Computed values

At the PBEsol level, a La2AgCu(100) slab in Pmn21 (9.4 Å slab) shows a mean density of states in a window of roughly ±0.2 eV centred on EF of 1.098 states/eV per atom.
At the HISS level, a CaLaZnIn(110) slab in F-43m (5.3 Å slab) shows a mean density of states in a window of roughly ±0.2 eV centred on EF of 0.452 states/eV per atom.
According to HSE06, a SrMgTiPt2(100) slab in I-4m2 (8.5 Å slab) has a mean density of states in a window of roughly ±0.2 eV centred on EF of 0.674 states/eV per atom.
According to PBEsol, a SrCa2Ga(110) slab in P4/mmm (5.3 Å slab) has a mean density of states in a window of roughly ±0.2 eV centred on EF of 0.921 states/eV per atom.
According to PBEsol, a CaLa4Zn5(110) slab in P4/mmm (5.2 Å slab) has a mean density of states in a window of roughly ±0.2 eV centred on EF of 1.365 states/eV per atom.
At the PBEsol level, the (110) surface of Ti3FeN in Cmcm (5.7 Å film) shows a mean density of states in a window of roughly ±0.2 eV centred on EF of 0.876 states/eV per atom.
At the optB86b-vdW level, a WFe2Al(110) slab in P4/mmm (4.0 Å slab) shows a mean density of states in a window of roughly ±0.2 eV centred on EF of 1.387 states/eV per atom, a spin polarisation in the vicinity of the Fermi level of -37.51 % and a max. atomic spin moment ms of 0.995 Bohr magnetons.
At the v2-sregTM level, the (101) surface of Ta5Nb2 in I4/mmm (9.7 Å film) shows a mean density of states in a window of roughly ±0.2 eV centred on EF of 1.069 states/eV per atom.
According to LDA+SOC, VMo in Fd-3m has a mean density of states in a window of roughly ±0.2 eV centred on EF of 0.802 states/eV per atom.
According to PBEsol, a Ti2Co3Si(10-10) slab in P63/mmc (8.3 Å slab) has a mean density of states in a window of roughly ±0.2 eV centred on EF of 1.159 states/eV per atom.
According to PBEsol, Hf3CSb in Cmcm has a mean density of states in a window of roughly ±0.2 eV centred on EF of 0.400 states/eV per atom, a Voigt–Reuss–Hill shear modulus of 84.61 GPa, a Young's modulus (Voigt–Reuss–Hill average) of 214.8 GPa, an isotropic Poisson ratio (VRH) of 0.269, a longitudinal acoustic velocity (polycrystalline average) of 4.604 km/s and an isotropic aggregate VS of 2.587 km/s.
According to optB88-vdW, a (10-10) thin film of Ca2MgIn6 (slab thickness of about 11 Å, surface indexed in the ordered cell) has a mean density of states in a window of roughly ±0.2 eV centred on EF of 0.399 states/eV per atom.
At the vdW-DF-cx level, PdAu4Ag4 in I4/mmm shows a mean density of states in a window of roughly ±0.2 eV centred on EF of 0.256 states/eV per atom.
At the PBEsol level, a Ca2Mg4Zn(0001) slab in R-3m (22.2 Å slab) shows a mean density of states in a window of roughly ±0.2 eV centred on EF of 0.603 states/eV per atom.
At the r²SCAN level, a MgZr2As2(101) slab in P4/mbm (12.8 Å slab) shows a mean density of states in a window of roughly ±0.2 eV centred on EF of 0.487 states/eV per atom.
According to HSE03, a ScAgZn2(110) slab in F-43m (4.5 Å slab) (remark: doubtful) has a mean density of states in a window of roughly ±0.2 eV centred on EF of 0.415 states/eV per atom.
At the LDA level, the (110) surface of MgHf2In3 in P4/mmm (8.8 Å film) shows a mean density of states in a window of roughly ±0.2 eV centred on EF of 0.727 states/eV per atom.
At the r2SCAN+rVV10+SOC level, a TaW3(100) slab in Immm (9.5 Å slab) shows a mean density of states in a window of roughly ±0.2 eV centred on EF of 0.653 states/eV per atom.
According to PBEsol, a Ti2NbRh3(110) slab in P4/mmm (4.1 Å slab) has a mean density of states in a window of roughly ±0.2 eV centred on EF of 1.184 states/eV per atom.
At the vdW-DF2 level, the (10-10) surface of Sc8Te in P-62m (21.7 Å film) shows a mean density of states in a window of roughly ±0.2 eV centred on EF of 1.450 states/eV per atom.
At the LDA level, the (001) surface of Sr2Ga3 in Cmcm (6.5 Å film) shows a mean density of states in a window of roughly ±0.2 eV centred on EF of 0.736 states/eV per atom.
According to BLYP, Ca2Mg2Cu in R-3m has a mean density of states in a window of roughly ±0.2 eV centred on EF of 0.607 states/eV per atom.
According to r2SCAN+SOC, a BaIrP(001) slab in Cmce (15.4 Å slab) has a mean density of states in a window of roughly ±0.2 eV centred on EF of 0.691 states/eV per atom.
At the r2SCAN+rVV10 level, TlNi3O6 in C2/m shows a mean density of states in a window of roughly ±0.2 eV centred on EF of 0.728 states/eV per atom.
According to rev-vdW-DF2, a SrGaBi(100) slab in Pnma (12.5 Å slab) has a mean density of states in a window of roughly ±0.2 eV centred on EF of 0.353 states/eV per atom.
At the TM level, a 2D slab of ZrSnSe4 in C2/m (thickness 1 layer) shows a mean density of states in a window of roughly ±0.2 eV centred on EF of 0.177 states/eV per atom.
At the BLYP level, Ni3Fe in P4/nmm shows a mean density of states in a window of roughly ±0.2 eV centred on EF of 1.229 states/eV per atom, a spin polarisation in the vicinity of the Fermi level of -69.23 % and a max. atomic spin moment ms of 2.523 Bohr magnetons. In experiments on Ni3Fe (phase not stated), the ordered moment is 2.97 μB (for Fe, ordered alloy, order about 0.9 assumed, neutron diffraction).
According to rev-vdW-DF2, the (11-20) surface of Hf2CSb in R-3m (8.5 Å film) has a mean density of states in a window of roughly ±0.2 eV centred on EF of 0.495 states/eV per atom.
According to HSE06, a Cu2InSn(100) slab in Pmmn (4.1 Å slab) (remark: doubtful) has a mean density of states in a window of roughly ±0.2 eV centred on EF of 0.523 states/eV per atom.
According to HSE06, a LaIrSbO(100) slab in P4/nmm (12.6 Å slab) has a mean density of states in a window of roughly ±0.2 eV centred on EF of 0.157 states/eV per atom.
According to r2SCAN+SOC, a Zr2MoAu(110) slab in P4/mmm (9.6 Å slab) has a mean density of states in a window of roughly ±0.2 eV centred on EF of 0.841 states/eV per atom.
According to r²SCAN, a (10-11) thin film of MgZr2 (thickness of about 14 Å, with substitution of the outermost Mg by In) has a mean density of states in a window of roughly ±0.2 eV centred on EF of 0.992 states/eV per atom.